Calculated properties

ZrGaNi$_6$ (#123) by MN15-L → density of states within about 0.2 eV of the Fermi level 0.724 states/eV per atom
Cd$_2$Hg$_2$SeTe$_3$ (#166) by optB88-vdW (remark: doubtful) → density of states within about 0.2 eV of the Fermi level 0.538 states/eV per atom
Ba2PdLi3Ga4 (P-4m2) by WC → density of states within about 0.2 eV of the Fermi level 0.681 states/eV per atom
FeCo$_5$Ga$_2$ (#139) by r2SCAN-L → density of states within about 0.2 eV of the Fermi level 0.705 states/eV per atom, spin polarisation near the Fermi level -49.30 %, largest spin moment on one atom 2.830 μB
Ta3TiC4 (Pm-3m) by DFT-LDA → density of states within about 0.2 eV of the Fermi level 0.305 states/eV per atom
CuPtO3 (Cmmm) by DFT (PBEsol) → density of states within about 0.2 eV of the Fermi level 0.489 states/eV per atom
V$_2$SnS$_4$Se$_2$ (#156) by r2SCAN+rVV10 → density of states within about 0.2 eV of the Fermi level 0.353 states/eV per atom, spin polarisation near the Fermi level 5.23 %, largest spin moment on one atom 1.125 μB
LuMn$_2$Sn$_2$ (#139) by DFT-LDA (remark: not the ground state) → density of states within about 0.2 eV of the Fermi level 0.640 states/eV per atom, spin polarisation near the Fermi level -21.23 %, largest spin moment on one atom 2.264 μB, magnetocrystalline anisotropy (positive for an easy axis) 0.387 meV/atom, magnetocrystalline anisotropy per volume (positive for an easy axis) 3.214 MJ/m³, orbital moment of the most magnetic element 0.028 μB
FePt$_3$Pd$_3$ (#8) by DFT (PBEsol) → density of states within about 0.2 eV of the Fermi level 1.196 states/eV per atom, spin polarisation near the Fermi level -11.20 %, largest spin moment on one atom 3.170 μB
YTi2N3 (I4/mmm), +2% biaxial strain in the (001) plane, other dimensions held by DFT-LDA (remark: doubtful: the average over energy may be far from the value at the Fermi level itself, and can even change the other way) → density of states within about 0.2 eV of the Fermi level 0.434 states/eV per atom
WAgCoCu (#216) by r2SCAN meta-GGA (remark: doubtful) → density of states within about 0.2 eV of the Fermi level 0.599 states/eV per atom, largest spin moment on one atom 1.712 μB
Fe4CoSn2 (R-3m), at 6 GPa by r2SCAN meta-GGA → density of states within about 0.2 eV of the Fermi level 0.447 states/eV per atom, spin polarisation near the Fermi level -32.99 %, largest spin moment on one atom 2.797 μB
Au2InBi (Pmmm) by DFT (PBEsol) → density of states within about 0.2 eV of the Fermi level 0.424 states/eV per atom, mean Fermi velocity 10.52 10⁵ m/s
ZrMnPd$_6$ (#123), with the lattice vectors of TaMnPd$_6$ by DFT-LDA → density of states within about 0.2 eV of the Fermi level 0.559 states/eV per atom, spin polarisation near the Fermi level 7.93 %, largest spin moment on one atom 3.648 μB
VCoGe$_2$ (#129) by MS1 → density of states within about 0.2 eV of the Fermi level 0.648 states/eV per atom
Ba$_2$IrNiZn$_6$ (#166) by DFT (PBEsol) → density of states within about 0.2 eV of the Fermi level 0.454 states/eV per atom
RuW$_3$C$_2$N$_2$ (#156) by rSCAN → density of states within about 0.2 eV of the Fermi level 0.467 states/eV per atom
HfTiZr$_4$Si$_4$ (#83), +2% (001) biaxial strain, out-of-plane dimension fixed by MGGAC → density of states within about 0.2 eV of the Fermi level 0.752 states/eV per atom
A15 Cr3Rh (Pm-3n) by r2SCAN meta-GGA → density of states within about 0.2 eV of the Fermi level 1.485 states/eV per atom
Ru$_2$Ga$_2$Ge (#164) by SG4 → density of states within about 0.2 eV of the Fermi level 0.506 states/eV per atom
Hf3PbO (Cmcm), -3% biaxial strain in the (010) plane, other dimensions held by r2SCAN meta-GGA → density of states within about 0.2 eV of the Fermi level 0.463 states/eV per atom, mean in-plane stress, positive in tension -10.37 GPa
Ag$_3$Bi$_2$ (#12), with the lattice vectors of Ag$_3$In$_2$ by r2SCAN+SOC → density of states within about 0.2 eV of the Fermi level 0.409 states/eV per atom
Si$_5$CSn$_4$ (#160), (11-20)-plane biaxial strain: -0.5% by DFT-LDA → density of states within about 0.2 eV of the Fermi level 0.078 states/eV per atom
beta-molybdenum monoboride, +1% (100) biaxial strain, out-of-plane dimension fixed by rSCAN → density of states within about 0.2 eV of the Fermi level 0.443 states/eV per atom, mean Fermi velocity 5.803 10⁵ m/s
Mg$_3$LaZr$_2$ (#123) by BEEF-vdW → density of states within about 0.2 eV of the Fermi level 1.164 states/eV per atom
Ti$_4$Co$_3$Ni (#38) by r2SCAN meta-GGA → density of states within about 0.2 eV of the Fermi level 0.710 states/eV per atom
V$_2$Mn$_3$Co (#166) by DFT (PBEsol) → density of states within about 0.2 eV of the Fermi level 1.186 states/eV per atom
CaAu$_5$Ge$_2$ (#71) by DFT (PBEsol) → density of states within about 0.2 eV of the Fermi level 0.325 states/eV per atom
A15 Ta$_3$Au by HSE06 hybrid DFT → density of states within about 0.2 eV of the Fermi level 0.918 states/eV per atom
NpNi$_2$Si$_2$ (#139) by PBEsol+SOC (remark: not the ground state; doubtful) → density of states within about 0.2 eV of the Fermi level 2.291 states/eV per atom, largest spin moment on one atom 0.025 μB
EuNiPb$_3$ (#107) by BEEF-vdW → density of states within about 0.2 eV of the Fermi level 0.451 states/eV per atom, spin polarisation near the Fermi level 14.25 %, largest spin moment on one atom 6.656 μB
MoRuCo (#194), [1-100] axis strained by +2.25%, remaining dimensions unchanged by DFT (PBEsol) → density of states within about 0.2 eV of the Fermi level 0.680 states/eV per atom, energy relative to the unstrained cell 9.950 meV/atom, uniaxial stress, positive in tension 11.13 GPa